DFT results

[r2SCAN] As2O6Sr in P6_3/mcm, #193, 600 K: a-axis lattice thermal conductivity of a single 100 nm grain = 7.0 W m-1 K-1, lattice thermal conductivity κ_L of an individual 100 nm crystallite along the b axis = 7.0 W m-1 K-1, single-grain lattice thermal conductivity κ_l (c axis, 100 nm grain) = 2.8 W m-1 K-1